Simulation summary

With r2SCAN+rVV10, we obtain for NiIrTaTe2 (#62) a modulus of elasticity in shear of 32 GPa and a Young modulus of 81 GPa.
With r2SCAN+U, we obtain for KBa2SrCrTiRu2O12 (Cmme) a modulus of elasticity in shear of 110 GPa and a Young modulus of 274 GPa.